{"formula": "ThNI", "sg": "P4/nmm", "xc": "r²SCAN+rVV10", "rms displacement along one axis at 298 K (Th) [Å]": 0.075, "rms displacement along one axis at 298 K (N) [Å]": 0.084, "rms displacement along one axis at 298 K (I) [Å]": 0.111}
{"formula": "antimony tritelluride (Sb2Te3)", "sg": "P-3m1, #164", "xc": "r²SCAN+rVV10", "rms displacement along one axis at 298 K (Sb) [Å]": 0.121, "rms displacement along one axis at 298 K (Te) [Å]": 0.108}
{"formula": "Ba2AuN2", "sg": "C2/c", "xc": "DFT-r2SCAN", "rms displacement along one axis at 298 K (Ba) [Å]": 0.122, "rms displacement along one axis at 298 K (Au) [Å]": 0.172, "rms displacement along one axis at 298 K (N) [Å]": 0.121}
{"formula": "NbPt3", "sg": "Pmmn", "xc": "DFT-r2SCAN", "rms displacement along one axis at 298 K (Nb) [Å]": 0.060, "rms displacement along one axis at 298 K (Pt) [Å]": 0.063}
{"formula": "double perovskite Gd2ZnTiO6", "xc": "DFT-r2SCAN", "rms displacement along one axis at 298 K (Gd) [Å]": 0.072, "rms displacement along one axis at 298 K (Zn) [Å]": 0.075, "rms displacement along one axis at 298 K (Ti) [Å]": 0.065, "rms displacement along one axis at 298 K (O) [Å]": 0.079}
{"formula": "Sr6AlRu2O12", "sg": "C2/m, #12", "xc": "DFT-r2SCAN", "rms displacement along one axis at 298 K (Sr) [Å]": 0.077, "rms displacement along one axis at 298 K (Al) [Å]": 0.063, "rms displacement along one axis at 298 K (Ru) [Å]": 0.053, "rms displacement along one axis at 298 K (O) [Å]": 0.087}
{"formula": "Ba3CrZr2O9", "sg": "C2/m, #12", "xc": "r²SCAN+U", "rms displacement along one axis at 298 K (Ba) [Å]": 0.075, "rms displacement along one axis at 298 K (Cr) [Å]": 0.058, "rms displacement along one axis at 298 K (Zr) [Å]": 0.055, "rms displacement along one axis at 298 K (O) [Å]": 0.082}
{"formula": "ThB2O5", "sg": "C2/c, #15", "xc": "DFT-r2SCAN", "rms displacement along one axis at 298 K (Th) [Å]": 0.074, "rms displacement along one axis at 298 K (B) [Å]": 0.092, "rms displacement along one axis at 298 K (O) [Å]": 0.117}
{"formula": "La2GeI2", "sg": "P-3m1", "xc": "r²SCAN+rVV10", "rms displacement along one axis at 298 K (La) [Å]": 0.094, "rms displacement along one axis at 298 K (Ge) [Å]": 0.096, "rms displacement along one axis at 298 K (I) [Å]": 0.120}
{"formula": "trigonal trimagnesium dibismuthide", "xc": "r²SCAN+rVV10", "rms displacement along one axis at 298 K (Mg) [Å]": 0.146, "rms displacement along one axis at 298 K (Bi) [Å]": 0.122}
{"formula": "Mg2GaSbN4", "sg": "Pmn21, #31", "xc": "DFT-r2SCAN", "rms displacement along one axis at 298 K (Mg) [Å]": 0.072, "rms displacement along one axis at 298 K (Ga) [Å]": 0.063, "rms displacement along one axis at 298 K (Sb) [Å]": 0.058, "rms displacement along one axis at 298 K (N) [Å]": 0.070}
{"formula": "skutterudite rhodium triphosphide", "xc": "DFT-r2SCAN", "rms displacement along one axis at 298 K (Rh) [Å]": 0.050, "rms displacement along one axis at 298 K (P) [Å]": 0.060}
{"formula": "pyroxene CaCoGe2O6", "xc": "r²SCAN+U", "rms displacement along one axis at 298 K (Ca) [Å]": 0.085, "rms displacement along one axis at 298 K (Co) [Å]": 0.074, "rms displacement along one axis at 298 K (Ge) [Å]": 0.068, "rms displacement along one axis at 298 K (O) [Å]": 0.086}
{"formula": "Ba4SnP4", "sg": "P42/nmc, #137", "xc": "r²SCAN+rVV10", "rms displacement along one axis at 298 K (Ba) [Å]": 0.118, "rms displacement along one axis at 298 K (Sn) [Å]": 0.099, "rms displacement along one axis at 298 K (P) [Å]": 0.118}
{"formula": "MgNiCoF6", "sg": "P-31c, #163", "xc": "r²SCAN+U", "rms displacement along one axis at 298 K (Mg) [Å]": 0.079, "rms displacement along one axis at 298 K (Ni) [Å]": 0.071, "rms displacement along one axis at 298 K (Co) [Å]": 0.079, "rms displacement along one axis at 298 K (F) [Å]": 0.091}
{"formula": "BaSn3O4", "sg": "P-62c, #190", "xc": "DFT-r2SCAN", "rms displacement along one axis at 298 K (Ba) [Å]": 0.103, "rms displacement along one axis at 298 K (Sn) [Å]": 0.095, "rms displacement along one axis at 298 K (O) [Å]": 0.112}
{"formula": "Y2Be2SiO7", "sg": "P-421m", "xc": "DFT-r2SCAN", "rms displacement along one axis at 298 K (Y) [Å]": 0.062, "rms displacement along one axis at 298 K (Be) [Å]": 0.069, "rms displacement along one axis at 298 K (Si) [Å]": 0.056, "rms displacement along one axis at 298 K (O) [Å]": 0.071}
{"formula": "Cs2PdI2Cl4", "sg": "I4/mmm, #139", "xc": "r²SCAN+rVV10", "rms displacement along one axis at 298 K (Cs) [Å]": 0.167, "rms displacement along one axis at 298 K (Pd) [Å]": 0.117, "rms displacement along one axis at 298 K (I) [Å]": 0.145, "rms displacement along one axis at 298 K (Cl) [Å]": 0.153}
{"formula": "HgZn3Se4", "sg": "Pmn21, #31", "xc": "r²SCAN+rVV10", "rms displacement along one axis at 298 K (Hg) [Å]": 0.152, "rms displacement along one axis at 298 K (Zn) [Å]": 0.121, "rms displacement along one axis at 298 K (Se) [Å]": 0.108}
{"formula": "ZnV2Te2O10", "sg": "P-1, #2", "xc": "DFT-r2SCAN", "rms displacement along one axis at 298 K (Zn) [Å]": 0.091, "rms displacement along one axis at 298 K (V) [Å]": 0.074, "rms displacement along one axis at 298 K (Te) [Å]": 0.076, "rms displacement along one axis at 298 K (O) [Å]": 0.091}
{"formula": "CuFeAlO4", "sg": "P21, #4", "xc": "r²SCAN+U", "rms displacement along one axis at 298 K (Cu) [Å]": 0.071, "rms displacement along one axis at 298 K (Fe) [Å]": 0.066, "rms displacement along one axis at 298 K (Al) [Å]": 0.067, "rms displacement along one axis at 298 K (O) [Å]": 0.079}
{"formula": "Cs4FeO3", "sg": "P-1", "xc": "r²SCAN+U+rVV10", "rms displacement along one axis at 298 K (Cs) [Å]": 0.149, "rms displacement along one axis at 298 K (Fe) [Å]": 0.120, "rms displacement along one axis at 298 K (O) [Å]": 0.165}
{"formula": "BaIr2In9", "sg": "P6/mmm, #191", "xc": "DFT-r2SCAN", "rms displacement along one axis at 298 K (Ba) [Å]": 0.173, "rms displacement along one axis at 298 K (Ir) [Å]": 0.078, "rms displacement along one axis at 298 K (In) [Å]": 0.112}
{"formula": "H3O2", "sg": "C2/c, #15", "xc": "r²SCAN+rVV10", "rms displacement along one axis at 298 K (H) [Å]": 0.222, "rms displacement along one axis at 298 K (O) [Å]": 0.199}